Computed values

Crystal & Symmetry & Theory & Result \\
\hline
monoclinic LiHoP4O12 & No. 15 & r2SCAN & root-mean-square displacement of Li along one axis at 0 K 0.084 Å; root-mean-square displacement of Ho along one axis at 0 K 0.032 Å; root-mean-square displacement of P along one axis at 0 K 0.041 Å; root-mean-square displacement of O along one axis at 0 K 0.059 Å \\
monoclinic In6Se7 & No. 11 & r²SCAN+rVV10 & root-mean-square displacement of In along one axis at 0 K 0.046 Å; root-mean-square displacement of Se along one axis at 0 K 0.045 Å \\
tetragonal EuHCl & No. 129 & r2SCAN & root-mean-square displacement of Eu along one axis at 0 K 0.037 Å; root-mean-square displacement of H along one axis at 0 K 0.139 Å; root-mean-square displacement of Cl along one axis at 0 K 0.057 Å \\
tetragonal CuAuAl2Te4 & No. 82 & r²SCAN+rVV10 & root-mean-square displacement of Cu along one axis at 0 K 0.053 Å; root-mean-square displacement of Au along one axis at 0 K 0.047 Å; root-mean-square displacement of Al along one axis at 0 K 0.055 Å; root-mean-square displacement of Te along one axis at 0 K 0.040 Å \\
orthorhombic KBePO4 & No. 33 & r2SCAN & root-mean-square displacement of K along one axis at 0 K 0.063 Å; root-mean-square displacement of Be along one axis at 0 K 0.059 Å; root-mean-square displacement of P along one axis at 0 K 0.040 Å; root-mean-square displacement of O along one axis at 0 K 0.060 Å \\
scheelite-type ThGeO4 & - & r2SCAN & root-mean-square displacement of Th along one axis at 0 K 0.027 Å; root-mean-square displacement of Ge along one axis at 0 K 0.033 Å; root-mean-square displacement of O along one axis at 0 K 0.056 Å \\
Li2ZnBr4 & Pnma & r2SCAN & root-mean-square displacement of Li along one axis at 0 K 0.117 Å; root-mean-square displacement of Zn along one axis at 0 K 0.053 Å; root-mean-square displacement of Br along one axis at 0 K 0.053 Å \\
Sr3CaIr2O9 & P21/c & r2SCAN & root-mean-square displacement of Sr along one axis at 0 K 0.042 Å; root-mean-square displacement of Ca along one axis at 0 K 0.042 Å; root-mean-square displacement of Ir along one axis at 0 K 0.025 Å; root-mean-square displacement of O along one axis at 0 K 0.059 Å \\
tetragonal In2Se5 & No. 87 & r²SCAN+rVV10 & root-mean-square displacement of In along one axis at 0 K 0.044 Å; root-mean-square displacement of Se along one axis at 0 K 0.046 Å \\
orthorhombic Mn2B & Fddd & r2SCAN & root-mean-square displacement of Mn along one axis at 0 K 0.036 Å; root-mean-square displacement of B along one axis at 0 K 0.058 Å \\
SrI2-type EuI2 & - & r²SCAN+rVV10 & root-mean-square displacement of Eu along one axis at 0 K 0.043 Å; root-mean-square displacement of I along one axis at 0 K 0.047 Å \\
ScAlIrO6 & P-31c & r2SCAN & root-mean-square displacement of Sc along one axis at 0 K 0.042 Å; root-mean-square displacement of Al along one axis at 0 K 0.044 Å; root-mean-square displacement of Ir along one axis at 0 K 0.025 Å; root-mean-square displacement of O along one axis at 0 K 0.052 Å \\
orthorhombic Ca5Al2P6 & No. 55 & r2SCAN & root-mean-square displacement of Ca along one axis at 0 K 0.051 Å; root-mean-square displacement of Al along one axis at 0 K 0.052 Å; root-mean-square displacement of P along one axis at 0 K 0.051 Å \\
orthorhombic Hf2TiN & No. 71 & r2SCAN & root-mean-square displacement of Hf along one axis at 0 K 0.029 Å; root-mean-square displacement of Ti along one axis at 0 K 0.041 Å; root-mean-square displacement of N along one axis at 0 K 0.050 Å \\
rhombohedral TlBiS2 & No. 166 & r²SCAN+rVV10 & root-mean-square displacement of Tl along one axis at 0 K 0.045 Å; root-mean-square displacement of Bi along one axis at 0 K 0.037 Å; root-mean-square displacement of S along one axis at 0 K 0.058 Å \\
monoclinic AgAuP3 & No. 12 & r2SCAN & root-mean-square displacement of Ag along one axis at 0 K 0.049 Å; root-mean-square displacement of Au along one axis at 0 K 0.038 Å; root-mean-square displacement of P along one axis at 0 K 0.048 Å \\
rhombohedral Sc6TeO12 & No. 148 & r2SCAN & root-mean-square displacement of Sc along one axis at 0 K 0.041 Å; root-mean-square displacement of Te along one axis at 0 K 0.027 Å; root-mean-square displacement of O along one axis at 0 K 0.054 Å \\
LaAlIrO6 & P-31c & r2SCAN & root-mean-square displacement of La along one axis at 0 K 0.036 Å; root-mean-square displacement of Al along one axis at 0 K 0.045 Å; root-mean-square displacement of Ir along one axis at 0 K 0.027 Å; root-mean-square displacement of O along one axis at 0 K 0.056 Å \\
cubic Tm2O3 & - & r2SCAN & root-mean-square displacement of Tm along one axis at 0 K 0.028 Å; root-mean-square displacement of O along one axis at 0 K 0.052 Å \\
monoclinic Gd2WO6 & No. 13 & r2SCAN & root-mean-square displacement of Gd along one axis at 0 K 0.031 Å; root-mean-square displacement of W along one axis at 0 K 0.026 Å; root-mean-square displacement of O along one axis at 0 K 0.055 Å \\
orthorhombic BaSrMgAsP & No. 36 & r²SCAN+rVV10 & root-mean-square displacement of Ba along one axis at 0 K 0.041 Å; root-mean-square displacement of Sr along one axis at 0 K 0.043 Å; root-mean-square displacement of Mg along one axis at 0 K 0.059 Å; root-mean-square displacement of As along one axis at 0 K 0.043 Å; root-mean-square displacement of P along one axis at 0 K 0.054 Å \\
orthorhombic Ag3NbTe2Se2 & No. 35 & r²SCAN+rVV10 & root-mean-square displacement of Ag along one axis at 0 K 0.050 Å; root-mean-square displacement of Nb along one axis at 0 K 0.037 Å; root-mean-square displacement of Te along one axis at 0 K 0.043 Å; root-mean-square displacement of Se along one axis at 0 K 0.046 Å \\
trigonal CoSnTeO6 & No. 163 & r²SCAN+U & root-mean-square displacement of Co along one axis at 0 K 0.043 Å; root-mean-square displacement of Sn along one axis at 0 K 0.032 Å; root-mean-square displacement of Te along one axis at 0 K 0.028 Å; root-mean-square displacement of O along one axis at 0 K 0.053 Å \\
rhombohedral PbTiO3 & No. 148 & r²SCAN+rVV10 & root-mean-square displacement of Pb along one axis at 0 K 0.034 Å; root-mean-square displacement of Ti along one axis at 0 K 0.044 Å; root-mean-square displacement of O along one axis at 0 K 0.059 Å \\
tetragonal YbCoGa5 & No. 123 & r2SCAN & root-mean-square displacement of Yb along one axis at 0 K 0.030 Å; root-mean-square displacement of Co along one axis at 0 K 0.040 Å; root-mean-square displacement of Ga along one axis at 0 K 0.044 Å \\
NaCl-type BaPo & - & r²SCAN+rVV10 & root-mean-square displacement of Ba along one axis at 0 K 0.042 Å; root-mean-square displacement of Po along one axis at 0 K 0.039 Å \\
alpha-Tb2S3 & - & r2SCAN & root-mean-square displacement of Tb along one axis at 0 K 0.034 Å; root-mean-square displacement of S along one axis at 0 K 0.049 Å \\
Y2HfO5 & Pnma & r2SCAN & root-mean-square displacement of Y along one axis at 0 K 0.038 Å; root-mean-square displacement of Hf along one axis at 0 K 0.028 Å; root-mean-square displacement of O along one axis at 0 K 0.058 Å \\
MgInGaTe4 & I-4 & r²SCAN+rVV10 & root-mean-square displacement of Mg along one axis at 0 K 0.063 Å; root-mean-square displacement of In along one axis at 0 K 0.044 Å; root-mean-square displacement of Ga along one axis at 0 K 0.047 Å; root-mean-square displacement of Te along one axis at 0 K 0.043 Å \\
delafossite YbAgO2 & - & r2SCAN & root-mean-square displacement of Ag along one axis at 0 K 0.048 Å; root-mean-square displacement of Yb along one axis at 0 K 0.031 Å; root-mean-square displacement of O along one axis at 0 K 0.054 Å \\
tetragonal FeV2O4 & No. 88 & r²SCAN+U & root-mean-square displacement of Fe along one axis at 0 K 0.045 Å; root-mean-square displacement of V along one axis at 0 K 0.039 Å; root-mean-square displacement of O along one axis at 0 K 0.053 Å \\
tetragonal TbBi2O4I & No. 123 & r2SCAN & root-mean-square displacement of Tb along one axis at 0 K 0.032 Å; root-mean-square displacement of Bi along one axis at 0 K 0.030 Å; root-mean-square displacement of O along one axis at 0 K 0.056 Å; root-mean-square displacement of I along one axis at 0 K 0.044 Å \\